(100) surface of Si0.5Ge0.5 with each dimer capped by OH at silicon and H at germanium, the groups alternating sides along the row, Cl atom (bonded to H and 3 F) of intact adsorbed ClF3, surface concentration Γ = 0.82 nm⁻²
functional: r2SCAN ΔSCF on r2SCAN+rVV10 geometries
remark: not checked against measurements; one random arrangement of the alloy; at best metastable, as a reacted form is lower; less sure, as electrons probably drifted into a level that the hole pulls down
Cl 2p3/2 chemical shift referenced to the chlorine atom bonded to 3 F in the free ClF3 molecule: -6.47 eV
screening term in ΔEB(Cl 2p3/2) relative to Cl bound to 3 F in ClF3(g): -4.23 eV

CoSi2 (space group Fm-3m), random substitution of cobalt by fluorine, Co-site fraction 17%, overall site fraction 5.8/100
functional: DFT (PBEsol)
remark: many defects may have changed form on relaxing; not fully relaxed
typical nearest-neighbour F–F separation: 4.57 Å
typical nearest-neighbor distance from F to Co: 2.86 Å
typical nearest-neighbor distance from F to Si: 1.82 Å
typical nearest-neighbour Co–Co separation: 3.72 Å
typical nearest-neighbor distance from Co to Si: 2.23 Å
typical nearest-neighbour Si–Si separation: 2.52 Å

gaseous SbCl3(NHMe2)⁺, doublet, in loosely held pieces, cation of: trichloro(dimethylamine)antimony
functional: ωB97X-D3(BJ)
minimum internuclear distance r_min(Sb–Cl): 2.331 Å
R_Sb–N: 3.981 Å

ordered Hf0.5Zr0.5O2 (space group Cmmm), substitutional platinum on the zirconium site (Pt_{Zr})
functional: HSE06 hybrid DFT
remark: a charge may not be stable
highest stable charge state: 2 e

amorphous In-Ga-Zn oxide (In:Ga:Zn = 1:1:4), O atom (bonded to 2 In and 2 Zn; 3.10 Å from the defect) at interstitial H (charge -1; as a hydroxyl; nearest metals Zn at 2.5 Å, In at 2.6 Å, Zn at 2.9 Å, In at 2.9 Å and Zn at 3.4 Å)
functional: HSE06 on r2SCAN geometries
remark: such values missed their lab check; a learned potential made the glass; metals trap two of the electrons, and in HSE06 such forms are almost never as stable as charge +1; includes a lasting rearrangement of the glass
¹⁷O quadrupole coupling constant (C_Q): 3.64 MHz

Re-for-Sn substitution in a freestanding 1T-phase SnS2 monolayer
functional: HSE06 hybrid DFT
remark: such sites, shapes and spins missed their lab check
net magnetic moment from spin at q = -2: 1 Bohr magnetons
nearest-neighbor Re–S distance in charge state -2: 2.39 Å
atomic charge of Re by Bader partitioning, total charge -2: 1.25 e

amorphous SiOCN with 11% H (modelled as Si40O40N18C10H14), reaction Si-O + HBr → Si-Br + H-O of one molecule with one Si-O bond, at one 1.67 Å bond picked for a low product, with the attacked Si bonded to 3 O and 1 C, and the leaving O to 2 Si at an angle of 153° to the bond
functional: r2SCAN+rVV10
remark: this method missed its lab check on reaction energies; the glass is a bond-switching model
reaction free energy (25 °C, 1 bar of each gas): 0.23 eV
reaction free energy (400 °C, 1 bar of each gas): 0.79 eV
reaction free energy (900 °C, 1 bar of each gas): 1.51 eV

a 4-atom Rh cluster on bare monoclinic WO3(001), lowest flat-lying form
functional: r2SCAN+rVV10
minimum intra-cluster Rh-Rh bond length: 2.25 Å
shortest distance to a surface O atom: 2.03 Å
sum of the Bader charges of the cluster atoms: 1.39 e
Σm_Hirshfeld over the cluster atoms (spin only): 3.7 Bohr magnetons
cluster–support adhesion energy, E_adh (gas-phase cluster fixed in the adsorbed geometry as reference, positive for binding): 5.74 eV

reaction [Bi(NH2OH)(H2O)7]³⁺ ⇌ [Bi(NH2OH)(OH)(H2O)6]²⁺ + H⁺ in aqueous solution, ligand, in any protonation state: hydroxylamine
functional: PBE0-D3(BJ)/SMD//B3LYP-D4 with no outer waters and a literature proton hydration energy
remark: the same calculation in ωB97M-V/SMD missed its lab check; the method's mean absolute error on like measurements is 4.1 log units
−log₁₀ Ka (T = 25 °C): 1.7

ordered Mg0.5Zn0.5Se (space group P-4m2), substitutional silicon on the selenium site (Si_{Se}), ordered phase of the alloy
functional: r2SCAN+rVV10
remark: this charge state isn't settled
QTAIM charge of the Si atom with the defect in the +4 charge state: 0.79 e
QTAIM charge of the Si atom with the defect in the +2 charge state: 0.45 e
QTAIM charge of the Si atom with the defect in the 0 charge state: -0.78 e
QTAIM charge of the Si atom with the defect in the -1 charge state: -1.08 e

reaction Ru(C2H5)Cp(CO)2* → Ru(C2H5)(CO)2* + (Cp)* on Ru(0001) precovered with 3.1 C2H5 per nm², lateral cell area: 1.59 nm²
functional: r2SCAN+rVV10//rev-vdW-DF2
remark: the same calculation in rev-vdW-DF2 missed its lab check on clean surfaces' barriers; the barrier may be too high, as the path starts above the reactants' lowest state; the path may rise further; only an estimate, as no saddle converged
activation energy (Ea) relative to the adsorbed reactant state: 0.84 eV

CaAg2 (space group Imma), single-crystalline, (110) top surface, in-plane current with I ⟂ [1-11], specularity parameter p = 0 at all surfaces
functional: r2SCAN + a Boltzmann size-effect model
remark: not checked against measurements; its bulk resistivity comes from a calculation that missed its lab check
square-wire resistivity at 295 K and 5 nm linewidth: 42.3 uOhm cm
square-wire resistivity at 295 K and 10 nm linewidth: 25.3 uOhm cm
square-wire resistivity at 295 K and 20 nm linewidth: 16.6 uOhm cm